Computed values

zinc-blende GaAs in F-43m (+1% biaxial strain in the (110) plane) was studied in PBEsol, where its strain energy Es equals 1.938 meV atom⁻¹ and its mean in-plane stress σ∥ (positive = tensile) equals 1.477 GPa.

SiGe in Pmna (applied [100]–[010] shear of +4.5%) was studied in MS2, where its strain energy Es equals 6.346 meV atom⁻¹ and its shear component of the stress tensor equals 2.093 GPa.